Calculated properties

TiCoCuAl [Pmmm] by revPBE → E$_f$ -0.29 eV/atom
TiNiSi$_4$ [Amm2], 5 GPa by r2SCAN meta-GGA → unit-cell parameter a 3.557 angstrom, lattice parameter b 3.497 angstrom, cell length c 12.29 angstrom, calculated density 4.758 g/cm^3, average nearest-neighbor distance 2.431 angstrom, smallest first-neighbour distance of nickel 2.414 angstrom
ordered Cd$_{0.5}$Hg$_{0.5}$Se [R3m], constrained to the CdHgS$_2$ lattice by DFT (PBEsol) → average nearest-neighbor distance 2.533 angstrom, average Se-site bond length (4 nearest neighbors) 2.538 angstrom
SnSe2, sheet by DFT (PBE) → lowest zone-center optical phonon frequency (negative if imaginary) 105.9 cm^-1
CsRbVO$_3$ [Cmce] by PBE+U → volume 22.2 Å³ per atom
ZnCdCuO$_3$ [P4mm] by DFT-LDA (remark: doubtful: it includes the strain energy of another functional's geometry) → E$_f$ -0.81 eV/atom
ZnO (zinc oxide), ε_[1-100] = +1%, uniaxial by HSE06@PBE → calculated band gap 2.66 eV [measured: unstrained ZnO (P63mc): band gap = 3.2 eV (300 K)]
LaSiGeTaO8 [I-4m2], -0.75% biaxial strain in the (100) plane by DFT (PBEsol) (remark: doubtful) → directional harmonic mean hole mass ⟨1/m$_h$*⟩⁻¹ 0.940 m0
Ba$_2$TiSnO$_6$ [P4/mmm], ε_[001] = -2.4%, uniaxial by r2SCAN meta-GGA → mean strain normal to the load axis 0.631 %
CdMgSTe [R3m] by PET-OMat-S (machine-learned potential) → volume 29.5 Å³ per atom
β-germanium nitride, ε_[0001] = +1%, uniaxial by HSE06@PBE → calculated band gap 3.23 eV
K$_3$P (potassium phosphide) [P6$_3$/mmc] by DFT-LDA → elastic stiffness constant C$_{44}$ 6.03 GPa, Poisson's ratio ν$_H$ in the Hill approximation 0.296, longitudinal sound velocity v$_l$ (polycrystalline) 3.854 km s⁻¹, S-wave velocity of the polycrystalline material 2.074 km s⁻¹, Θ$_D$ (elastic) 216.7 K
Pt$_4$CuAl$_{10}$ [I4/mmm] by EAM (force field) (remark: without LO-TO splitting) → highest phonon wavenumber at q = 0 (without LO–TO splitting) 294 cm^-1
Pt$_2$Si$_3$ [P6$_3$/mmc], ε_[1-100] = +1%, uniaxial by PET-OMat-S (machine-learned potential) → volume 16.3 Å³ per atom
CaPbHfTiO$_6$ [P-42$_1$m] by PBEsol+U → directional harmonic mean hole mass ⟨1/m$_h$*⟩⁻¹ 1.291 m0, E − E(I-4 ordering) 2.036 meV atom⁻¹
demicheleite-(Br) (bismuth sulfobromide), biaxial ε$_∥$ = +2%, (010) plane by PBE+D3(BJ) → electron band mass 0.39 m0
ordered Si$_{0.5}$Ge$_{0.5}$ [P-6m2] by Tersoff (force field) → lowest zone-center optical phonon frequency (negative if imaginary) 125.5 cm^-1
θ-aluminum oxide, biaxial ε$_∥$ = -2%, (001) plane by DFT (PBE) → first-shell O bond distance (max.) 1.989 angstrom, ε$_{zz}$ (z normal to the (001) plane) 1.122 %
BiF₆NaRb₂ [P4/mmm, no. 123] by PET-MAD-S 1.6 (machine-learned potential) → elastic stiffness constant C$_{44}$ 9.27 GPa
TiNbSi4 [F222] by DFT (PBE) → E$_f$ -0.56 eV/atom
TiZr$_2$N$_3$ [P-3m1], constrained to the HfZr$_2$N$_3$ lattice by DFT (PBE) → average nearest-neighbor distance 2.274 angstrom, average Ti-site bond length (6 nearest neighbors) 2.234 angstrom
ordered Si$_{0.5}$Sn$_{0.5}$ [I-4m2] by DFT (PBE) → density of electronic states g(E) within roughly 0.2 eV on either side of the Fermi level 0.417 states/eV per atom, average v$_F$ 12.24 10⁵ m/s
GaAlP2 [Cm], Cm order with 50% unlike pairs by GFN1-xTB (tight binding) → volume 21.9 Å³ per atom
H$_2$O (water) [P4$_2$nm] by PBE+D3(BJ) → calculated density 1.578 g/cm^3, average nearest-neighbor distance 0.999 angstrom, unit-cell parameter a 3.419 angstrom, cell length c 3.243 angstrom, shortest distance between hydrogen and a neighbouring atom 0.999 angstrom [measured: H2O (ice, P63/mmc): density = 0.917 g/cm³ (269 K)]